When Gd3RuO7 [Cmc21] is calculated with HSE, the theoretical band gap is 2.16 eV.
When the (110) surface of Cu3AsS4 [P-43m] is calculated with the study of adsorption in BEEF-vdW (on RPBE's structures), the spread of the adsorption energy of H over BEEF-vdW's ensemble is 0.12 eV, the spread of the adsorption energy of CO over BEEF-vdW's ensemble is 0.15 eV and the spread of the adsorption energy of H less that of CO over BEEF-vdW's ensemble is 0.19 eV.
When trigonal Ni7CrO16 [P-3m1] is calculated with r2SCAN+U+rVV10, the shear modulus is 51 GPa and the Young's modulus is 128 GPa.
We ran DD-r2SCANH on cubic Ti(CO3)2 [Pa-3] and found that its excess of the least direct gap over the band gap by DD-r2SCANH is 0.00 eV.
When Sr3Rh2Sn2 [Pbcm] is calculated with r²SCAN, the magnetic moment is 0.00 μB per atom.
We ran HSE on monoclinic Na2Sn2Se3 [P21/c] and found that its theoretical least direct gap is 1.87 eV and its theoretical band gap with spin-orbit coupling is 1.52 eV.
When rhombohedral CaAgF3 [R3c] is calculated with HSE, the theoretical least direct gap is 4.38 eV.
When triclinic Lu4(Te4O10)(SO4)4 [P-1] is calculated with r²SCAN, the magnetic moment is 0.00 μB per atom.
When rocksalt BaO [Fm-3m] is calculated with the RPA on two polymorphs (on r2SCAN's orbitals), the energy above the other structure by the RPA is -28 meV per atom.
We ran r²SCAN on tetragonal AlRu2O6 [P42/mnm] and found that its shear modulus is 117 GPa and its Young's modulus is 305 GPa.
We ran r²SCAN on the (0001) surface of Zr2N [P-3m1] and found that its surface energy is 1.93 J/m².
When ZnScGaO4 [R3m] is calculated with r²SCAN, the electronic permittivity by r2SCAN is 4.04.